Computed values

Calculations on aqueous acid attack by H₃O⁺ on cluster-modeled GaSb (GaCl₂(H₂O)-SbH₂) with hydrolytic Ga-Sb bond rupture (3 further explicit waters, etchant at 1 mol/L, hydrolysis) with ωB97M-V/SMD//B3LYP-D4 (remark: this method missed its lab check; includes the metal's uptake of water; the metal may hold too few waters) yield a free-energy change at 25 °C from the separated reactants to the intermediate with the bond unbroken and no new group besides water on the metal of 45.0 kJ mol⁻¹.